MgGa in Pm-3m
functional: DFT-r2SCAN
density: 4.21 g/cm³
energy above competing phases: 60 meV/atom
cohesive energy: 2.39 eV/atom
states at Fermi level: 0.32 per eV per atom

PdPt2S6 in P-3m1, #164
functional: r2SCAN+rVV10
density: 6.58 g/cm³
energy above competing phases: 37 meV/atom
cohesive energy: 4.28 eV/atom

lanthanum sulfide iodide in P2_1/c, #14
functional: DFT-r2SCAN
density: 5.07 g/cm³
energy above competing phases: 20 meV/atom
cohesive energy: 4.92 eV/atom
observed: LaSI (orthorhombic, Pbca): density = 5.18 g/cm³ (X-ray density)

NbPd2Pt in I4/mmm, #139
functional: DFT-r2SCAN
density: 13.49 g/cm³
energy above competing phases: 18 meV/atom
cohesive energy: 5.62 eV/atom
states at Fermi level: 0.49 per eV per atom

MgAl in P4/nmm
functional: DFT-PBEsol
density: 2.22 g/cm³
states at Fermi level: 0.37 per eV per atom

SiS4 in I-42d, #122
functional: DFT-r2SCAN
density: 1.91 g/cm³
energy above competing phases: 145 meV/atom
cohesive energy: 3.61 eV/atom

IrTeI in C2/m, #12
functional: vdW-DF3-opt2
density: 9.05 g/cm³
energy above competing phases: 51 meV/atom

CsRbPtC2 in P-3m1, #164
functional: r2SCAN+rVV10
density: 5.34 g/cm³
energy above competing phases: 8 meV/atom
cohesive energy: 4.76 eV/atom